Relaxed structures from a DFT study of NiCl adsorbed on Al-terminated Ni2Al3(10-11)

They can include metastable forms and reference structures, such as a clean host or a free molecule. Learned potentials proposed many of the starting structures, and made any amorphous part.

A slab (Al60ClNi31), relaxed in rev-vdW-DF2 with the first 50 atoms held:
92
Lattice="11.7163 0 0 -5.5533 10.3166 0 0 0 25" pbc="T T F"
Al 5.361 1.13 6
Al 1.908 3.193 6
Al -1.546 5.256 6
Al 6.716 7.32 6
Al 3.262 9.383 6
Al 2.685 0.572 6.107
Al 8.154 1.882 6.054
Al -0.769 2.635 6.107
Al 4.7 3.946 6.054
Al 7.493 4.698 6.107
Al 1.246 6.009 6.054
Al 4.039 6.762 6.107
Al -2.208 8.072 6.054
Al 0.585 8.825 6.107
Al 6.055 10.136 6.054
Ni 9.837 0.777 7.418
Ni 6.383 2.841 7.418
Ni 2.929 4.904 7.418
Ni -0.524 6.967 7.418
Ni -3.978 9.031 7.418
Ni 7.162 0.221 7.528
Ni 3.708 2.284 7.528
Ni 0.254 4.348 7.528
Ni -3.2 6.411 7.528
Ni 5.063 8.474 7.528
Al 2.598 0.427 8.839
Al -0.856 2.49 8.839
Al 7.407 4.553 8.839
Al 3.953 6.617 8.839
Al 0.499 8.68 8.839
Al 5.391 1.179 8.892
Al 8.184 1.932 8.946
Al 1.937 3.243 8.892
Al 4.73 3.995 8.946
Al -1.517 5.306 8.892
Al 1.276 6.059 8.946
Al 6.746 7.369 8.892
Al -2.178 8.122 8.946
Al 3.292 9.433 8.892
Al 6.085 10.185 8.946
Ni 7.074 0.074 10.257
Ni 3.62 2.138 10.257
Ni 0.166 4.201 10.257
Ni -3.287 6.264 10.257
Ni 4.975 8.328 10.257
Ni 0.945 1.582 10.366
Ni 9.207 3.645 10.366
Ni 5.753 5.708 10.366
Ni 2.299 7.771 10.366
Ni -1.155 9.835 10.366
Al 8.101 1.797 11.635
Al 4.65 3.858 11.635
Al 1.19 5.931 11.643
Al 6.013 10.049 11.643
Al 2.605 0.445 11.706
Al -0.846 2.502 11.701
Al 3.959 6.631 11.701
Al -2.267 7.972 11.684
Al 0.512 8.695 11.706
Al 5.414 1.218 11.767
Al 1.96 3.286 11.768
Al 7.439 4.608 11.756
Al -1.482 5.342 11.772
Al 6.76 7.417 11.772
Al 3.318 9.473 11.768
Ni 0.824 1.41 13.2
Ni 9.09 3.452 13.164
Ni 5.639 5.513 13.164
Ni 2.206 7.584 13.2
Ni -1.253 9.67 13.189
Ni 9.907 0.849 13.274
Ni 6.426 2.913 13.271
Ni 2.959 4.999 13.274
Ni -0.495 7.076 13.266
Ni -3.897 9.108 13.266
Al 8.005 1.602 14.41
Al -0.75 2.749 14.442
Al 4.525 3.682 14.411
Al 1.03 5.745 14.414
Al 4.131 6.832 14.442
Al 5.926 9.82 14.414
Al 2.712 0.654 14.458
Al 5.35 1.111 14.472
Al 1.875 3.192 14.47
Al -1.669 5.301 14.465
Al 6.813 7.233 14.465
Al 0.646 8.888 14.457
Al 3.277 9.354 14.47
Al 7.459 4.641 14.592
Al -2.241 8.016 14.646
Ni -3.272 6.291 15.936
Cl -2.238 8.02 16.99

A slab (Al60ClNi31), relaxed in rev-vdW-DF2 with the first 50 atoms held:
92
Lattice="11.7163 0 0 -5.5533 10.3166 0 0 0 25" pbc="T T F"
Al 5.361 1.13 6
Al 1.908 3.193 6
Al -1.546 5.256 6
Al 6.716 7.32 6
Al 3.262 9.383 6
Al 2.685 0.572 6.107
Al 8.154 1.882 6.054
Al -0.769 2.635 6.107
Al 4.7 3.946 6.054
Al 7.493 4.698 6.107
Al 1.246 6.009 6.054
Al 4.039 6.762 6.107
Al -2.208 8.072 6.054
Al 0.585 8.825 6.107
Al 6.055 10.136 6.054
Ni 9.837 0.777 7.418
Ni 6.383 2.841 7.418
Ni 2.929 4.904 7.418
Ni -0.524 6.967 7.418
Ni -3.978 9.031 7.418
Ni 7.162 0.221 7.528
Ni 3.708 2.284 7.528
Ni 0.254 4.348 7.528
Ni -3.2 6.411 7.528
Ni 5.063 8.474 7.528
Al 2.598 0.427 8.839
Al -0.856 2.49 8.839
Al 7.407 4.553 8.839
Al 3.953 6.617 8.839
Al 0.499 8.68 8.839
Al 5.391 1.179 8.892
Al 8.184 1.932 8.946
Al 1.937 3.243 8.892
Al 4.73 3.995 8.946
Al -1.517 5.306 8.892
Al 1.276 6.059 8.946
Al 6.746 7.369 8.892
Al -2.178 8.122 8.946
Al 3.292 9.433 8.892
Al 6.085 10.185 8.946
Ni 7.074 0.074 10.257
Ni 3.62 2.138 10.257
Ni 0.166 4.201 10.257
Ni -3.287 6.264 10.257
Ni 4.975 8.328 10.257
Ni 0.945 1.582 10.366
Ni 9.207 3.645 10.366
Ni 5.753 5.708 10.366
Ni 2.299 7.771 10.366
Ni -1.155 9.835 10.366
Al 8.104 1.794 11.635
Al 4.644 3.868 11.643
Al -2.249 7.986 11.643
Al 6.001 10.05 11.635
Al 2.608 0.439 11.701
Al 7.413 4.568 11.701
Al 1.187 5.909 11.684
Al 3.965 6.631 11.706
Al 0.505 8.698 11.706
Al 5.414 1.222 11.768
Al -0.823 2.545 11.757
Al 1.972 3.279 11.772
Al -1.501 5.354 11.772
Al 6.772 7.41 11.768
Al 3.314 9.471 11.767
Ni 0.827 1.389 13.164
Ni 9.093 3.45 13.164
Ni 5.66 5.521 13.2
Ni 2.201 7.606 13.19
Ni -1.275 9.664 13.2
Ni 9.88 0.849 13.27
Ni 6.413 2.936 13.273
Ni 2.959 5.013 13.267
Ni -0.442 7.044 13.267
Ni -3.908 9.102 13.273
Al 2.703 0.686 14.442
Al 7.978 1.619 14.41
Al 4.483 3.682 14.414
Al 7.585 4.769 14.442
Al -2.337 7.756 14.414
Al 5.906 9.855 14.41
Al 5.328 1.13 14.469
Al 1.785 3.238 14.464
Al -1.449 5.169 14.464
Al 4.1 6.825 14.457
Al 6.732 7.29 14.469
Al 0.612 8.909 14.457
Al 3.251 9.364 14.472
Al -0.805 2.575 14.594
Al 1.213 5.952 14.648
Ni 0.181 4.226 15.936
Cl 1.215 5.957 16.99

A slab (Al60ClNi31), relaxed in rev-vdW-DF2 with the first 50 atoms held:
92
Lattice="11.7163 0 0 -5.5533 10.3166 0 0 0 25" pbc="T T F"
Al 5.361 1.13 6
Al 1.908 3.193 6
Al -1.546 5.256 6
Al 6.716 7.32 6
Al 3.262 9.383 6
Al 2.685 0.572 6.107
Al 8.154 1.882 6.054
Al -0.769 2.635 6.107
Al 4.7 3.946 6.054
Al 7.493 4.698 6.107
Al 1.246 6.009 6.054
Al 4.039 6.762 6.107
Al -2.208 8.072 6.054
Al 0.585 8.825 6.107
Al 6.055 10.136 6.054
Ni 9.837 0.777 7.418
Ni 6.383 2.841 7.418
Ni 2.929 4.904 7.418
Ni -0.524 6.967 7.418
Ni -3.978 9.031 7.418
Ni 7.162 0.221 7.528
Ni 3.708 2.284 7.528
Ni 0.254 4.348 7.528
Ni -3.2 6.411 7.528
Ni 5.063 8.474 7.528
Al 2.598 0.427 8.839
Al -0.856 2.49 8.839
Al 7.407 4.553 8.839
Al 3.953 6.617 8.839
Al 0.499 8.68 8.839
Al 5.391 1.179 8.892
Al 8.184 1.932 8.946
Al 1.937 3.243 8.892
Al 4.73 3.995 8.946
Al -1.517 5.306 8.892
Al 1.276 6.059 8.946
Al 6.746 7.369 8.892
Al -2.178 8.122 8.946
Al 3.292 9.433 8.892
Al 6.085 10.185 8.946
Ni 7.074 0.074 10.257
Ni 3.62 2.138 10.257
Ni 0.166 4.201 10.257
Ni -3.287 6.264 10.257
Ni 4.975 8.328 10.257
Ni 0.945 1.582 10.366
Ni 9.207 3.645 10.366
Ni 5.753 5.708 10.366
Ni 2.299 7.771 10.366
Ni -1.155 9.835 10.366
Al 8.099 1.791 11.631
Al 4.648 3.861 11.648
Al 1.189 5.925 11.629
Al 6.012 10.042 11.641
Al 2.606 0.444 11.713
Al -0.845 2.498 11.691
Al 7.422 4.578 11.718
Al 3.959 6.63 11.702
Al -2.263 7.98 11.653
Al 0.512 8.704 11.702
Al 5.41 1.218 11.765
Al 1.958 3.284 11.762
Al -1.501 5.33 11.817
Al 6.768 7.402 11.807
Al 3.319 9.468 11.769
Ni 0.829 1.415 13.184
Ni 9.098 3.439 13.153
Ni 5.652 5.537 13.213
Ni -0.462 7.061 13.23
Ni 2.189 7.583 13.178
Ni -1.259 9.659 13.188
Ni 9.892 0.855 13.253
Ni 6.421 2.908 13.261
Ni 2.961 4.983 13.259
Ni -3.934 9.106 13.273
Al 7.993 1.589 14.403
Al -0.745 2.724 14.441
Al 4.543 3.703 14.432
Al 1.051 5.732 14.403
Al 4.058 6.806 14.45
Al 5.914 9.895 14.423
Al 2.698 0.612 14.476
Al 5.329 1.116 14.471
Al 1.902 3.167 14.46
Al 7.517 4.68 14.478
Al -2.318 7.854 14.459
Al 0.637 8.89 14.454
Al 3.286 9.34 14.472
Al -1.609 5.26 14.574
Al 6.692 7.324 14.618
Ni -3.296 6.279 15.921
Cl 6.833 7.27 17.083

A slab (Al60ClNi31), relaxed in rev-vdW-DF2 with the first 50 atoms held:
92
Lattice="11.7163 0 0 -5.5533 10.3166 0 0 0 25" pbc="T T F"
Al 5.361 1.13 6
Al 1.908 3.193 6
Al -1.546 5.256 6
Al 6.716 7.32 6
Al 3.262 9.383 6
Al 2.685 0.572 6.107
Al 8.154 1.882 6.054
Al -0.769 2.635 6.107
Al 4.7 3.946 6.054
Al 7.493 4.698 6.107
Al 1.246 6.009 6.054
Al 4.039 6.762 6.107
Al -2.208 8.072 6.054
Al 0.585 8.825 6.107
Al 6.055 10.136 6.054
Ni 9.837 0.777 7.418
Ni 6.383 2.841 7.418
Ni 2.929 4.904 7.418
Ni -0.524 6.967 7.418
Ni -3.978 9.031 7.418
Ni 7.162 0.221 7.528
Ni 3.708 2.284 7.528
Ni 0.254 4.348 7.528
Ni -3.2 6.411 7.528
Ni 5.063 8.474 7.528
Al 2.598 0.427 8.839
Al -0.856 2.49 8.839
Al 7.407 4.553 8.839
Al 3.953 6.617 8.839
Al 0.499 8.68 8.839
Al 5.391 1.179 8.892
Al 8.184 1.932 8.946
Al 1.937 3.243 8.892
Al 4.73 3.995 8.946
Al -1.517 5.306 8.892
Al 1.276 6.059 8.946
Al 6.746 7.369 8.892
Al -2.178 8.122 8.946
Al 3.292 9.433 8.892
Al 6.085 10.185 8.946
Ni 7.074 0.074 10.257
Ni 3.62 2.138 10.257
Ni 0.166 4.201 10.257
Ni -3.287 6.264 10.257
Ni 4.975 8.328 10.257
Ni 0.945 1.582 10.366
Ni 9.207 3.645 10.366
Ni 5.753 5.708 10.366
Ni 2.299 7.771 10.366
Ni -1.155 9.835 10.366
Al 1.208 5.922 11.634
Al 5.997 10.061 11.634
Al 2.611 0.451 11.714
Al 8.087 1.795 11.663
Al -0.85 2.511 11.709
Al 4.656 3.845 11.663
Al 7.434 4.6 11.737
Al -1.473 5.348 11.749
Al 3.969 6.631 11.71
Al 6.762 7.428 11.749
Al -2.258 7.988 11.652
Al 0.514 8.703 11.714
Al 5.411 1.212 11.784
Al 1.96 3.282 11.767
Al 3.316 9.472 11.767
Ni 0.819 1.388 13.193
Ni 6.435 2.926 13.173
Ni 9.095 3.484 13.196
Ni 5.665 5.533 13.196
Ni 2.189 7.569 13.193
Ni -1.266 9.649 13.228
Ni 9.87 0.867 13.273
Ni 2.994 4.975 13.273
Ni -0.469 7.046 13.252
Ni -3.935 9.117 13.252
Al -0.719 2.731 14.45
Al -1.597 5.266 14.432
Al 1.068 5.69 14.4
Al 4.1 6.852 14.45
Al 6.748 7.279 14.432
Al -2.363 7.811 14.441
Al 5.859 9.828 14.399
Al 2.689 0.607 14.483
Al 5.337 1.088 14.516
Al 8.027 1.685 14.502
Al 1.942 3.141 14.466
Al 4.587 3.74 14.502
Al 0.615 8.845 14.483
Al 3.2 9.389 14.466
Al 7.473 4.664 14.626
Ni 6.355 2.793 15.776
Cl 7.295 4.362 16.998

A slab (Al60ClNi31), relaxed in rev-vdW-DF2 with the first 50 atoms held:
92
Lattice="11.7163 0 0 -5.5533 10.3166 0 0 0 25" pbc="T T F"
Al 5.361 1.13 6
Al 1.908 3.193 6
Al -1.546 5.256 6
Al 6.716 7.32 6
Al 3.262 9.383 6
Al 2.685 0.572 6.107
Al 8.154 1.882 6.054
Al -0.769 2.635 6.107
Al 4.7 3.946 6.054
Al 7.493 4.698 6.107
Al 1.246 6.009 6.054
Al 4.039 6.762 6.107
Al -2.208 8.072 6.054
Al 0.585 8.825 6.107
Al 6.055 10.136 6.054
Ni 9.837 0.777 7.418
Ni 6.383 2.841 7.418
Ni 2.929 4.904 7.418
Ni -0.524 6.967 7.418
Ni -3.978 9.031 7.418
Ni 7.162 0.221 7.528
Ni 3.708 2.284 7.528
Ni 0.254 4.348 7.528
Ni -3.2 6.411 7.528
Ni 5.063 8.474 7.528
Al 2.598 0.427 8.839
Al -0.856 2.49 8.839
Al 7.407 4.553 8.839
Al 3.953 6.617 8.839
Al 0.499 8.68 8.839
Al 5.391 1.179 8.892
Al 8.184 1.932 8.946
Al 1.937 3.243 8.892
Al 4.73 3.995 8.946
Al -1.517 5.306 8.892
Al 1.276 6.059 8.946
Al 6.746 7.369 8.892
Al -2.178 8.122 8.946
Al 3.292 9.433 8.892
Al 6.085 10.185 8.946
Ni 7.074 0.074 10.257
Ni 3.62 2.138 10.257
Ni 0.166 4.201 10.257
Ni -3.287 6.264 10.257
Ni 4.975 8.328 10.257
Ni 0.945 1.582 10.366
Ni 9.207 3.645 10.366
Ni 5.753 5.708 10.366
Ni 2.299 7.771 10.366
Ni -1.155 9.835 10.366
Al 8.112 1.796 11.643
Al 4.647 3.86 11.635
Al 1.196 5.921 11.635
Al -2.264 7.994 11.643
Al 2.611 0.441 11.705
Al -0.849 2.508 11.705
Al 7.416 4.566 11.7
Al 0.505 8.695 11.701
Al 5.995 10.036 11.684
Al 5.418 1.22 11.768
Al 1.96 3.281 11.767
Al -1.494 5.349 11.768
Al 3.985 6.67 11.755
Al 6.78 7.405 11.772
Al 3.307 9.48 11.772
Ni 0.846 1.416 13.19
Ni 9.086 3.474 13.2
Ni 5.635 5.515 13.165
Ni 2.185 7.576 13.165
Ni -1.248 9.647 13.2
Ni 9.919 0.855 13.266
Ni 6.453 2.912 13.273
Ni 2.972 4.976 13.271
Ni -0.495 7.063 13.273
Ni -3.949 9.14 13.266
Al 8.025 1.567 14.414
Al 4.552 3.666 14.411
Al 7.512 4.812 14.442
Al 1.07 5.745 14.411
Al -2.424 7.809 14.414
Al 0.676 8.895 14.442
Al 2.746 0.636 14.456
Al 5.377 1.1 14.469
Al -0.742 2.72 14.456
Al 1.896 3.174 14.473
Al -1.58 5.256 14.469
Al 6.595 7.363 14.465
Al 3.357 9.297 14.464
Al 4.005 6.705 14.589
Al 6.02 10.078 14.645
Ni 4.989 8.353 15.935
Cl 6.022 10.084 16.987
